DFT results

GFN1-xTB (tight binding) run on SnSiGe₂ (space group R3m, no. 160), +1.6% biaxial strain in (0001), no Poisson relaxation finished: energy relative to the unstrained structure = 5.437 meV per atom, mean biaxial stress (tension positive) = 2.071 GPa
r2SCAN+rVV10 run on WMo₃O₁₂ (space group Pm, no. 6), (001) biaxial strain, ε = +2.4% finished: energy relative to the unstrained structure = 10.45 meV per atom, mean biaxial stress (tension positive) = 5.367 GPa
PET-OMat-S (machine-learned potential) run on Sr₂ZrSnO₆ (space group P4/m, no. 83), (110) biaxial strain, ε = +1% finished: energy relative to the unstrained structure = 2.707 meV per atom, mean biaxial stress (tension positive) = 3.049 GPa
PBE run on HfTiO4 (space group C2/m), +2.25% shear strain between [010] and [001] finished: energy relative to the unstrained structure = 0.931 meV per atom, shearing stress = 1.006 GPa
PBE run on GaIn3N4 (space group Pm), +2% biaxial strain in the (001) plane finished: energy relative to the unstrained structure = 8.134 meV per atom, mean biaxial stress (tension positive) = 4.425 GPa
MACE-MPA-0 (machine-learned potential) run on CsKSnCl6 (space group F-43m), -1.6% uniaxial strain along [001] finished: energy relative to the unstrained structure = 0.262 meV per atom, uniaxial stress (tension positive) = -0.160 GPa
PBEsol run on B1 LaN, (001) biaxial strain, ε = +1% finished: energy relative to the unstrained structure = 2.133 meV per atom, mean biaxial stress (tension positive) = 2.195 GPa
PBE run on half-Heusler TaFeSb, under uniaxial strain of +3% in the [110] direction finished: energy relative to the unstrained structure = 10.10 meV per atom, uniaxial stress (tension positive) = 6.192 GPa
LDA run on fresnoite (Ba₂TiSi₂O₈), -2.25% biaxial strain in (100), no Poisson relaxation (remark: doubtful) finished: energy relative to the unstrained structure = 10.02 meV per atom
MACE-MPA-0 (machine-learned potential) run on tetragonal BaNi2As2 (space group I4/mmm), +3% uniaxial strain along [001], other dimensions held finished: energy relative to the unstrained structure = 3.166 meV per atom, uniaxial stress (tension positive) = 1.540 GPa
PET-OMAD-S (machine-learned potential) run on Ag3Cu3Sn2 (space group Pm), +3% uniaxial strain along [100] finished: energy relative to the unstrained structure = 2.503 meV per atom, uniaxial stress (tension positive) = 1.710 GPa
Stillinger-Weber (force field) run on Zn2Hg2S2TeSe (space group Pm), -1.5% biaxial strain in the (001) plane, other dimensions held finished: energy relative to the unstrained structure = 5.966 meV per atom, mean biaxial stress (tension positive) = -2.578 GPa
PET-OMat-S+D3(BJ) (machine-learned potential) run on Cu₂SeSO₈ (space group Amm2, no. 38), (001) biaxial strain, ε = -1% finished: energy relative to the unstrained structure = 1.024 meV per atom, mean biaxial stress (tension positive) = -1.437 GPa
PET-OMat-S (machine-learned potential) run on Mg₃ZnO₄ (space group Pmm2, no. 25), +1.5% biaxial strain in (010), no Poisson relaxation finished: energy relative to the unstrained structure = 4.501 meV per atom, mean biaxial stress (tension positive) = 4.010 GPa
PBE+D3(BJ) run on beta-NaS, (0001) biaxial strain, ε = +3% finished: energy relative to the unstrained structure = 8.177 meV per atom, mean biaxial stress (tension positive) = 2.159 GPa
PET-MAD-S 1.6 (machine-learned potential) run on cubic CsSnBr₃, (111) biaxial strain, ε = -1.2% finished: energy relative to the unstrained structure = 0.927 meV per atom, mean biaxial stress (tension positive) = -0.315 GPa